DFT results

barium titanium oxide BaTiO<sub>3</sub> (C2/m, #12), (001) surface plane, 12.1 Å slab by HISS+SOC -> calculated electronic band gap 5.76 eV; vs expt.: bulk BaTiO3 (perovskite, P4mm): band gap = 3.3 eV (approximate)